DFT results

MnP-type nickel germanide, (100)-oriented surface, t_film = 8.0 Å by PBE → computed band gap Eg 0.0 eV